Calculated properties

Hg3S2Se (Cc) by PET-MAD-S 1.6 (machine-learned potential) -> compression modulus 51 GPa
rocksalt MnSe by MVS (remark: not the ground state) -> magnetic moment 2.5 μB per atom
F2 Np1 O2, ultrathin sheet by HSE06 -> electron affinity 6.1 eV
Al1 Pd2 (I4/mcm) by HSE06 -> volume per atom 15 Å^3/atom
Ca1 Mg1 P4 Pb2 (P222₁), 2 + 2 superlattice by PBE0 (remark: doubtful: differences from other cells or methods may come from unequal k-meshes, smearings or other settings) -> calculated band gap Eg 1.7 eV
Co1 Ir1 Ti8 (P2₁/m), 2 + 2 superlattice by PBEsol -> density of states within about 0.4 eV of the Fermi energy 1.264 states/eV per atom
L12 TiAl₃ (Pm3̄m) by r2SCAN+SOC -> density of states within about 0.4 eV of the Fermi energy 0.525 states/eV per atom
Fe3 Ni1 Pd2 Pt2 (I4mm), 1 + 1 superlattice by MACE-MPA-0 (machine-learned potential) -> Hill-averaged shear modulus GH 78.19 GPa, Young's modulus E in the Hill approximation 205.3 GPa, highest Gamma-point phonon wavenumber of the calculated cell 234.8 cm⁻¹, VRH Poisson's ratio 0.313, aggregate compressional wave velocity VP 4.816 km/s, isotropic aggregate VS 2.513 km/s
As1 Ge1 Mg1 Sb1 (P4̄), 2 + 2 superlattice by PET-MAD-S 1.6 (machine-learned potential) -> compression modulus 48 GPa
Cd1 N2 Sn1 (I4̄2d) by SevenNet-l3i5 (machine-learned potential) -> volume per atom 16 Å^3/atom
Au1 Cd1 Y1 (P4/mmm) by PBEsol -> volume per atom 22 Å^3/atom
Co1 Mn2 Rh1 Zn4 (P4/mmm), 1 + 1 superlattice by HSE06 (remark: doubtful: it includes the strain energy of another functional's geometry) -> heat of formation -0.2 eV/atom